Calculated properties

When Cd3Hg2S5 [I-4m2] is calculated with r²SCAN, the ρ is 5.819 g/cm3, the mean NN distance is 2.551 Å, the lattice parameter a is 4.175 Å, the c-axis length is 29.43 Å and the average nearest-neighbor distance at the 4-coordinate S site is 2.554 Å. We ran r²SCAN on Zn₂MgSb₂ [P3̄m1] and found that its ρ is 5.648 g/cm3, its mean NN distance is 2.770 Å, its lattice parameter a is 4.333 Å, its c-axis length is 7.208 Å and its average nearest-neighbor distance at the 7-coordinate Sb site is 2.852 Å.